First-principles data

MnAlSn [P4/nmm], parallel spin configuration
functional: DFT-LDA
net moment: 0.50 μB per atom

Co$_{2}$CrS$_{4}$ [I-42m]
functional: rev-vdW-DF2
net moment: 0.24 μB per atom

ordered MgHf$_{0.5}$Zr$_{0.5}$CoGa [P-4m2], in the Mg$_{2}$HfZrRh$_{2}$Ga$_{2}$ lattice
functional: PBEsol+SOC
net moment: 0.18 μB per atom

Sr$_{4}$In$_{5}$La [P4/mmm]
functional: MACE-MPA-0 (machine-learned potential)
remark: without LO-TO splitting
top optical phonon: 110 cm⁻¹

V$_{2}$FePt$_{9}$ [P4/mmm]
functional: DFT (PBEsol)
bulk modulus: 268 GPa

InGaB2As4 [Cm]
functional: DFT-LDA
remark: doubtful: the gap is so narrow that the bands may be inverted
hole mass (harmonic mean over directions): 0.136 m_e

AuCuIn$_{2}$Sn$_{4}$ [P3m1]
functional: DFT-LDA
remark: doubtful
density of states within about 0.2 eV of the Fermi level: 0.381 states/eV per atom

ordered Fe$_{3}$Sn$_{0.5}$Si$_{0.5}$ [P4/mmm], uniaxial strain ε = +2.4% along [110]
functional: DFT (PBEsol)
mean transverse strain: -1.059 %